First-principles data

formula & space group & case & method & remark & result & experiment \\
\hline
3R-MoSe$_2$ & - & 2D sheet, layer number N = 1 & LDA & doubtful & effective mass of electrons 0.57 m_0 & - \\
YSc4GaN6 & P2/m & - & PBEsol & - & unit-cell parameter a 5.517 Å; cell length b 3.184 Å; lattice parameter c 7.833 Å & - \\
Al3 As4 In1 & I4/mmm & (100) face, 5.4 Å thick layer & PBEsol & - & work function 4.93 eV & - \\
Ag2 In1 Sb1 & Pmm2 & - & LDA & - & mean interatomic distance between indium and its 12 nearest neighbouring atoms 3.098 Å & - \\
Al6AsP2Sb3 & P31m & - & r2SCAN & - & hole effective mass m$_h$* harmonically averaged over directions 0.278 m_0; modulus of rigidity (Hill average) 38.26 GPa; Young's modulus (Voigt–Reuss–Hill average) 96.33 GPa; ω$_{max}$(Γ) of the simulation cell 409.9 1/cm; mixing enthalpy with respect to P3m1 Al$_2$AsSb and P3m1 Al$_2$PSb -0.967 meV/atom & - \\
stishovite (SiO$_2$) & P4$_2$/mnm & (001) face, 6.7 Å thick layer & PBE & - & specific surface energy 2.70 J/m2 & SiO2 (amorphous, fused silica): mean surface energy = 0.3 J/m² (approximate, solid-vapour) \\
Ge1 Si5 & Cm & neutral point defect Ge$_{Si}$ (site 5 of 10), 36-atom supercell & r2SCAN & - & theoretical widest gap in the density of states around E$_F$ 0.608 eV; theoretical energy gap between occupied and unoccupied states 0.608 eV & - \\
Cu3 Ni1 & Pm-3m & (111) face, 4.1 Å thick layer & PBE & - & specific surface energy 1.90 J/m2 & - \\
Ga1 In1 Se1 Te1 & C2 & (100) face, 12.7 Å thick layer & LDA & doubtful: it includes the strain energy of another functional's geometry & specific surface energy 0.19 J/m2 & - \\
Al1 As1 Ga3 In2 Sb5 & Cm & - & PET-OMat-S (machine-learned potential) & - & cell volume per atom 31.1 Å3/atom & - \\
Heusler TiNi$_2$Al & - & neutral point defect v$_{Al}$, 32-atom cell, chemical potentials of the pure elements & PBE & - & formation energy 3.23 eV & - \\
Li4 S1 Se1 & R-3m & - & PBE+D3 & - & theoretical widest gap in the density of states around E$_F$ 3.335 eV; theoretical energy gap between occupied and unoccupied states 3.335 eV & - \\
I1 Li4 N1 & R-3m & neutral point defect v$_{Li}$ (6-fold site), 24-atom supercell & PBE & - & largest single-site spin moment (m$_{max}$) 0.292 Bohr magnetons & - \\
Cr2CoAl & F-43m & (110) surface, 4.0 Å film & PBE & doubtful & D(E) averaged from about 0.2 eV below to about 0.2 eV above E$_F$ 1.004 states/eV per atom & - \\
fluorite EuF$_2$ & - & - & LDA & - & D(E) averaged from about 0.4 eV below to about 0.4 eV above E$_F$ 0.277 states/eV per atom; spin polarization near the Fermi level 88.50 %; largest single-site spin moment (m$_{max}$) 6.810 Bohr magnetons & - \\
rock-salt GaN & Fm-3m & (001) surface, 12.7 Å film & HSE06@PBE & - & ionization potential (IP) 5.37 eV & GaN (P63mc): ionisation energy = 7.5 eV (p-type; sum of electron affinity and band gap) \\